First-principles data

We ran HSE06+D3 on Tl4Ga3InSe8 (space group P3m1) and found that its calculated bandgap energy is 0.5 eV.